PBEsol ΔSCF on r2SCAN+rVV10 geometries gives an O atom (bonded to C, and to Al of the surface) of intact adsorbed acetic acid on bare α-Al2O3(1-102) (coverage 0.82 per nm²) (remark: at best metastable, as a reacted form is lower) a binding energy Eb of the oxygen 1s level with respect to the vacuum level of the surface without adsorbates (calibrated to one measured line) of 537.14 eV and an O 1s chemical shift referenced to the substrate's own O 1s line of 1.01 eV.

r2SCAN ΔSCF on r2SCAN+rVV10 geometries gives a surface O atom (bonded to 2 Hf; accepting an H bond from O; 0.7 Å below the adsorbate-free surface's top heavy atom) beside reacted HBr (split into Br (on Hf) and H (on O)) on hydroxylated (001) surface of monoclinic HfO2 with 7.6 bridging OH groups per nm² (coverage 0.95 per nm²) (remark: its lab check passed, but had no case like this; other products may be lower) a binding energy Eb of the oxygen 1s level with respect to the vacuum level of the surface without adsorbates (calibrated to one measured line) of 534.71 eV, an O 1s chemical shift referenced to the substrate's own O 1s line of -0.59 eV, an initial-state part of BE(O 1s) − BE(substrate O 1s) of -0.69 eV and a final-state contribution to the O 1s core-level shift relative to the substrate peak of 0.10 eV.